Calculated properties

compound, case, theory, remark, "minimum segregation energy over all sites, relative to a substitutional site in bulk NiSi2 (negative if bound) [eV]"
Al in place of Si at the Σ = 5 (310) symmetric tilt grain boundary (tilt axis [001]) in fluorite NiSi2, Γ = 1/0.92 atoms/nm², PBEsol, not checked against measurements, 0.00